Q: What does r²SCAN + a Boltzmann size-effect model give for L12 scandium trialuminide (space group Pm-3m, #221) ((111) surface orientation, in-plane transport direction orthogonal to [10-1], no grain boundaries, purely diffuse surface scattering) (remark: not checked against measurements; its bulk resistivity comes from a calculation that missed its lab check)?
A: The thin-film resistivity at 295 K (5 nm thick) is 14.4 μΩ cm, the thin-film resistivity at 295 K (10 nm thick) is 10.8 μΩ cm and the thin-film resistivity at 295 K (20 nm thick) is 8.61 μΩ cm.

Task: estimate the HSE result for Zr-site Ru in baddeleyite (zirconia) (total spin moment of 1 μB in the -3 charge state and 0 μB in the -4 charge state, with a metastable structure in the -4 charge state) (remark: one charge is never the lowest (negative U); it has rearranged away from the named sites).
Answer: transition level above valence band (-3/-4) 4.99 eV and transition level below conduction band (-3/-4) 0.30 eV

Task: estimate the HSE06 on r²SCAN+rVV10 geometries result for Ca-Si co-doped wurtzite AlN with 16.7% Ca and 16.7% Si on the cation sites ((0001) thin film under +2% biaxial strain, one quasirandom Al32Ca8Si8N48 supercell) (remark: this method missed its lab check).
Answer: calculated band gap (counting any defect levels) 3.50 eV

Task: estimate the r²SCAN result for a suspended 0.57 nm diameter [111]-oriented nanowire of cubic copper (space group Fm-3m, #225) (14 atoms per unit cell, T = 300 K, transport along the wire axis) (remark: not checked against measurements).
Answer: ballistic conductance 2.42 G₀, ballistic conductance per cross-sectional area 0.725 ×10¹⁵ S/m², ratio to the bulk's ballistic conductance per area 0.648 and ratio to the bulk's conductivity (at the same constant relaxation time) 0.331

Q: What does rev-vdW-DF2//r²SCAN+rVV10 give for the etch step (*Ge)(*Si)SiF2 + H(g) → (*Si)SiHF2 + *Ge• (H• breaking the Si-Ge back bond, from the Si side; once the site has reacted with 1 F2) on Si0.5Ge0.5(100)-(2×1), with one F on each dimer atom (initial bond lengths of one Si at the site: Si–F 1.59 and 1.59 Å, Si–Si 2.34 Å, Si–Ge 2.38 Å, 1.22 nm² surface cell) (remark: not checked against measurements; its electronic state is in doubt; one random arrangement of the alloy)?
A: The reaction energy (from the separated reactants to the product) is -1.57 eV.

Task: estimate the RPBE//r²SCAN+rVV10 result for hydroxylated bixbyite In2O3(111) (3.4 bridging OH nm⁻²) after exchange of 0.6 OH nm⁻² for Cl (periodic surface cell, 1.78 nm² in area).
Answer: shift of the vacuum level from the unmodified surface (against the potential deep in the slab) 0.35 eV

Q: What does r²SCAN give for P on Al's site in alpha-Al2O3 (space group R-3c) (charge 0)?
A: The Bader charge of Al (mean over 2 atoms 3.7 Å from the defect's centre) is 2.51 e.

Q: What does RPBE-D3//r²SCAN+rVV10 give for Si2H6 adsorbed on bare anatase TiO2(101) (coverage 0.86 per nm², intact) (remark: not checked against measurements; at best metastable, as a reacted form is lower in r2SCAN+rVV10)?
A: The adsorption energy (negative if bound) is -0.58 eV.

Q: What does r²SCAN give for the vacancy-N pair (Va_{O}–N_{O}) in ferroelectric orthorhombic hafnium oxide (lowest-energy structure on the migration pathway) (remark: a rival form or path lies close; not checked against measurements)?
A: The relaxation volume (charge -1, Fermi level at the valence band top) is 0.5 Å³ and the relaxation volume (charge -1, Fermi level at the conduction band bottom) is -1.3 Å³.

Q: What does scalar-relativistic PBE0 give for a neutral Cr atom interacting with a neutral Nb atom in vacuum (state: lowest found, energy reference: free atoms) (remark: not checked against measurements)?
A: The interaction energy (0.25 Å apart) is 10102.4 eV, the interaction energy (0.3 Å apart) is 6707.6 eV, the interaction energy (0.35 Å apart) is 4462.6 eV, the interaction energy (0.4 Å apart) is 3096.4 eV, the interaction energy (0.45 Å apart) is 2223.8 eV and the interaction energy (0.5 Å apart) is 1629.6 eV.

Task: estimate the GGA-PBEsol result for tetragonal (P42/nmc) HfO2 with Ta on 3.12% of the cation sites and N on 1.56% of the anion sites (stress-free, one quasi-random Hf31TaO63N cell) (remark: not checked against measurements; the tetragonal cell is distorted, and is tetragonal only on average).
Answer: shortest edge of the pseudocubic cell 5.050 Å, middle edge of the pseudocubic cell 5.085 Å and longest edge of the pseudocubic cell 5.172 Å

Task: estimate the LDA on r²SCAN+rVV10 geometries result for substitutional C on the N site at the 180° domain wall lying in the (21-30) plane of wurtzite AlN (IDB* wall with one kink per 2.5 unit cells, moving by kink propagation, q = -1, wall area per defect 123 Å²) (remark: not checked against measurements).
Answer: barrier for the same area of wall without the defect 1.448 eV

Task: estimate the r²SCAN result for a regular In-O bond near the interface of amorphous SiO2 on amorphous InGaZnO4 (model 2) (0.4 Å into the amorphous SiO2 from interface 1, total charge 0, reaction: In-O + HF → In-F + H-O) (remark: one path at one site in one model; the bonds that change differ from those named; not checked against measurements).
Answer: energy of the initial state relative to the neutral site alone and HF in the gas -0.19 eV and energy of the transition state relative to the neutral site alone and HF in the gas 1.04 eV

Task: estimate the optB88-vdW//rev-vdW-DF2 result for a (011)-oriented orthorhombic zirconium disilicide surface (space group Cmcm, #63) (outer planes as cut: Zr/Si/Si/Zr at depths of 0.0/0.2/0.6/0.8 Å, axes: 3.7 × 14.8 × 3.7 Å) (remark: not checked against measurements).
Answer: work function 3.95 eV
Experiment gives ZrSi2 (Cmcm) a work function of 3.9 eV (approximate mid-value of reported values).

Q: What does rev-vdW-DF2 give for Ge in place of one W atom 2.2 Å below the W(110) surface (remark: this method missed its lab check on pure metals)?
A: The substitution energy (Ge taken from solid Ge, W returned to solid W) is 1.30 eV and the segregation energy (from the like site 4.4 Å deep, negative if this site is favored) is 0.17 eV.

Q: What does a collision-limit estimate on r²SCAN-D4//PBE0-D3(BJ) give for the gas-phase reaction SiMe3(nPr) → SiMe3 + nPr (remark: not checked against measurements)?
A: The log10 of an upper bound on the high-pressure rate constant in s⁻¹ (200 °C) is -17.2, the log10 of an upper bound on the high-pressure rate constant in s⁻¹ (300 °C) is -10.7 and the log10 of an upper bound on the high-pressure rate constant in s⁻¹ (400 °C) is -6.2.